Simulation summary

crystal & symmetry & system & theory & remark & result \\
\hline
antipolar Hf$_{0.5}$Zr$_{0.5}$O$_2$ (Pbca, No. 61) with 3.12% N occupancy of the anion positions and 1.56% of the O positions unoccupied to compensate & - & clamped to the polar phase's (111) plane at 0% biaxial strain, in its own lowest orientation, one quasi-random Hf16Zr16O61N2 cell & r²SCAN+rVV10 & - & effective CN of N 3.8; average bond length of N 2.125 Å \\
polar Pca2₁ HfO$_2$ containing Sc on 6.25% of cation sites together with compensating O-site vacancies on 1.56% of O sites & - & (111) film at -3% biaxial strain, one quasi-random Hf30Sc2O63 cell, uniform polarization reversal with oxygen crossing the cation planes, through Pbcm & HSE06 on r²SCAN+rVV10 geometries & not checked against measurements & ferroelectric switching barrier 159.8 meV per formula unit \\
Al vacancy near the interface of pseudomorphic Al$_{0.25}$Ga$_{0.75}$N on GaN(0001) & - & 1.0 Å into the Al0.25Ga0.75N from interface 2, the N face, (000-1), of GaN against Al0.25Ga0.75N, at a site bonded to 4 N & DFT-HSE06 & one site in one model; a metastable level; a broken-symmetry spin state; this method missed its lab check & vertical CTL from q = +1 to q = 0 with respect to the GaN VBM 1.04 eV; energy gained by relaxing the defect in charge state 0 from the geometry of charge state +1 0.36 eV; vertical CTL from q = 0 to q = +1 with respect to the GaN VBM 0.34 eV; energy gained by relaxing the defect in charge state +1 from the geometry of charge state 0 0.35 eV; mass-weighted atomic displacement on charge capture or emission, ΔQ (+1/0) 1.6 amu^½ Å \\
the reaction Co(tmeda)Cl2* → Co(tmeda)Cl* + Cl* on Si-terminated CoSi2(111) precovered with 2.7 N(CH3)2 per nm² & - & 1.49 nm² cell, tmeda: tetramethylethylenediamine & r²SCAN+rVV10//rev-vdW-DF2 & the same calculation in rev-vdW-DF2 missed its lab check on clean surfaces' barriers; the clean surface was searched harder than the layer; only an estimate, as no saddle converged; it binds differently on the clean surface & ΔE$_{TS}$ relative to the clean surface (gas-phase reference for both) 0.85 eV \\
Ta diffusion along the Σ13 (31-40)[0001] symmetric tilt grain boundary in hcp Ru & - & - & DFT-r2SCAN & this method missed its lab check & segregation energy relative to the most stable site in bulk Ru (negative = favourable) -0.89 eV \\
reaction Ir(MeCp)(chd)* + O* → Ir(chd)* + cyclo[C(CH3)(O)CHCHCHCH]* on Ir(111) precovered with 5.0 O per nm² & - & 1.61 nm² cell, chd: 1,3-cyclohexadiene & harmonic transition-state theory on optB88-vdW//rev-vdW-DF2 & the same calculation in rev-vdW-DF2 missed its lab check on clean surfaces' barriers; the path may rise further; only an estimate, as no saddle converged; may be too fast, as any rise to the separated fragments isn't counted & log10 of the forward rate coefficient in s⁻¹ per surface site at 200 °C, for unit coverages of the reactants -5.2; log10 of the forward rate coefficient in s⁻¹ per surface site at 300 °C, for unit coverages of the reactants -1.8; log10 of the forward rate coefficient in s⁻¹ per surface site at 400 °C, for unit coverages of the reactants 0.6 \\
CH$_2$CHCCH on Si/Ti-terminated Ti$_5$Si$_3$(0001) & - & - & rev-vdW-DF2 & the program warned about an electronic state & shortest C–Si bond length between adsorbate and surface 1.94 Å; shortest C–Ti bond length between adsorbate and surface 2.16 Å; r$_{max}$(C–H), adsorbate-internal bonds 1.10 Å; maximum C-C bond length within the adsorbate 1.46 Å \\
reaction Zr(N(CH3)2)2* → Zr(CH3NCH2)(N(CH3)2)* + H* on Al-terminated D023-ZrAl3(110) & - & - & harmonic transition-state theory on rev-vdW-DF2 & this method missed its lab check on barriers; the barrier may be too low, as DFT didn't follow the whole path & log10 k$_f$(200 °C) in s⁻¹ 8.4; log10 k$_f$(300 °C) in s⁻¹ 9.2; log10 k$_f$(400 °C) in s⁻¹ 9.7; 300 °C reverse rate constant per site at unit coverages, log10(k/s⁻¹) 8.9 \\
rhombohedral yttrium oxide fluoride & - & Cr substitutional on Y (Cr$_\text{Y}$) & DFT-r2SCAN & - & N$_{unpaired}$ (q = +3) 0.0; N$_{unpaired}$ (q = +2) 1; N$_{unpaired}$ (q = +1) 2; N$_{unpaired}$ (q = 0) 3; N$_{unpaired}$ (q = -1) 4; N$_{unpaired}$ (q = -2) 3 \\
m-hafnium dioxide & - & C–Sn defect pair (C$_\text{O}$–Sn$_\text{Hf}$), charge -1, spin 1/2, on the O site with 4 Hf at a mean 2.20 Å, about C1 symmetry, nucleus: Hf with 6 O at 2.03 to 2.28 Å and 1 C at 2.24 Å, 2.24 Å from the atom with the most spin & DFT-HSE06 & this charge is never the stable one & N↑ − N↓ in the atom's Voronoi cell 0.034 electrons; local s-channel spin population (PAW-sphere projection) 0.002 electrons; p-projected spin magnetization within the atom's PAW sphere 0.004 electrons; d-projected spin magnetization within the atom's PAW sphere 0.021 electrons \\
amorphous In-Ga oxide (In:Ga = 3:1) & - & O atom (bonded to 3 In; to 4 In without the defect; 3.32 Å from the defect) at interstitial H (charge -1; as a hydroxyl; nearest metals In at 2.5 Å, In at 2.5 Å, In at 2.8 Å, In at 3.0 Å and In at 3.3 Å) & DFT-r2SCAN & not checked against measurements; a learned potential made the glass; it may ionize in a larger cell; metals trap two of the electrons, and in HSE06 such forms are almost never as stable as charge +1; includes a lasting rearrangement of the glass; without the cell's charged background, about 0.2 eV higher per unit of positive charge; with the core hole its sign may differ & initial-state O 1s core-level shift (CLS) from the mean O binding energy in the defect-free film 0.13 eV; initial-state ΔBE(O 1s) vs. the same atom without the defect 0.20 eV \\
silicon (110) passivated with hydrogen except at the sites involved & - & reaction PH2* + H* → PH* + H2(g) (elimination from an adsorbed fragment; the group's H leaves with the other site's H) at two bonded surface atoms (Ge-PH2 and Ge-H), 1.25 nm² cell & HSE06-D3(BJ)//r²SCAN+rVV10 & its k-points omit Γ, so the gap may be too wide; the path's product lies well above the lowest & calculated final-state band gap E$_g$ of the thin slab (with surface states, without any gas-phase product) 1.42 eV; top of the slab's occupied states referenced to vacuum after the step once any gaseous product has left -5.29 eV; post-reaction slab LUMO (vs. vacuum, any volatile product removed) -3.87 eV \\
titanium disilicide(01$\bar{1}$2) slab & P6$_2$22 & C40 structure, 15.3 Å slab, relaxed in the 1×1 cell, cut between atomic planes 0.44 Å apart, with 1 Si per cell outermost on one side and 2 Si per cell on the other, on the side cut with 1 Si per cell outermost, for the Si atom 0.24 Å below the outermost atom & DFT-r2SCAN & r2SCAN probably overstates the clean faces' magnetism & out-of-plane displacement Δz from the bulk site (positive outward) 0.31 Å; in-plane displacement from the bulk position 1.66 Å; q$_{Bader}$ -0.55 e; closest Si–Si separation 2.322 Å \\
the reaction MoH2Cp2* → MoH2(Cp)* + (Cp)* on Si-terminated tetragonal MoSi2(112) precovered with 6.1 Cl per nm² & - & 1.65 nm² cell & rev-vdW-DF2 & this method missed its lab check on clean surfaces' barriers; the surface itself rearranges; the layer rearranges into a higher form than its reference, and a lower one may exist; the search may have missed a lower arrangement of the layer; may include a further rebuilding of the surface; DFT didn't follow the whole path; it binds differently on the clean surface; the clean surface's value is doubtful & ΔE$_{TS}$ relative to the clean surface (gas-phase reference for both) 1.99 eV \\
reaction RuCl4* → RuCl3* + Cl* on Al-terminated RuAl(100) precovered with 5.6 Cl per nm² & - & surface cell area 1.07 nm² & harmonic transition-state theory on optB88-vdW//rev-vdW-DF2 & the same calculation in rev-vdW-DF2 missed its lab check on clean surfaces' barriers; the barrier may be too high, as the path starts above the reactants' lowest state; the layer rearranges into a higher form than its reference, and a lower one may exist; the search may have missed a lower arrangement of the layer; may be too fast, as any rise to the separated fragments isn't counted & log10 k$_f$(200 °C) in s⁻¹ 4.6; log10 k$_f$(300 °C) in s⁻¹ 6.2; log10 k$_f$(400 °C) in s⁻¹ 7.3; log10 γ (reaction probability per gas-phase collision with the surface, no blocking by the layer, 300 °C) 0.0 \\
diffusion of the O vacancy along the Σ3 (112)[1-10] symmetric tilt grain boundary in rock-salt MgO & - & charge 0 & DD-PBE0 & the same calculation in r2SCAN missed its lab check; not relaxed in its magnetic state & excess migration barrier over bulk for the easiest direction -2.01 eV; migration barrier in the easiest direction minus the bulk's, plus the segregation energy -2.79 eV \\